Simulation summary

revPBE predicts that AgNa$_2$Sb [No. 63] has a theoretical band gap of 0.69 eV.
DFT (PBEsol) gives BSb [No. 216] a theoretical band gap of 0.66 eV.